{"compound": "NbSSe", "space_group": "R3m, No. 160", "system": "under biaxial strain of -0.8% in the (0001) plane", "method": "PBE+D3(BJ)", "density of electronic states g(E) within roughly 0.2 eV on either side of the Fermi level [states/eV per atom]": 0.865, "mean Fermi velocity ⟨v_F⟩ [10⁵ m/s]": 2.364, "strain energy E_s [meV/atom]": 1.914, "average in-plane stress (σ_xx + σ_yy)/2 (tensile > 0) [GPa]": -1.817}
{"compound": "Fe₄SrKAs₄", "space_group": "C2/m, No. 12", "method": "rSCAN", "remark": "doubtful: it includes the strain energy of another functional's geometry", "ΔH_f [eV per atom]": -0.29}
{"compound": "Cu₂SnCdO₄", "space_group": "C2, No. 5", "method": "HSE", "magnetic moment [μB/atom]": 0.12}
{"compound": "ordered Sc₀.₂₅In₀.₇₅N", "space_group": "Pm-3m, No. 221", "system": "-4.5% biaxial (001) strain at constant perpendicular cell length", "method": "GGA-PBEsol", "remark": "without LO-TO splitting", "maximum zone-center phonon frequency (no LO-TO splitting) [cm⁻¹]": 612}
{"compound": "GaIn₃P₂As₂", "space_group": "Cm, No. 8", "system": "uniaxial strain ∥ [010]: +1%", "method": "GGA-PBEsol", "strain energy E_s [meV/atom]": 0.656, "uniaxial stress (tension positive) [GPa]": 0.851}
{"compound": "Al₂In", "space_group": "P-3m1, No. 164", "method": "PET-MAD-S 1.6 (machine-learned potential)", "remark": "without LO-TO splitting", "maximum zone-center phonon frequency (no LO-TO splitting) [cm⁻¹]": 298}
{"compound": "Pb2NbZrO6", "space_group": "Fm-3m", "method": "MACE-MPA-0 (machine-learned potential)", "longitudinal wave speed c_L in a polycrystal [km/s]": 5.192, "v_t (polycrystal) [km/s]": 2.352, "θ_D^el [K]": 325.0}
{"compound": "AgInSSe", "space_group": "R3m", "method": "PET-OMat-S (machine-learned potential)", "cell volume per atom [Å3/atom]": 21.7}